First-principles data

When the trigonal ZrTe$_{2}$(0001)/tetragonal BaCu$_{2}$O$_{2}$(100) interface is calculated with r²SCAN+rVV10 with HSE06 band edges (remark: this method failed a lab check: a barrier's change between two metals on one substrate), the n-type Schottky barrier is 1.77 eV and the p-type Schottky barrier is 0.815 eV.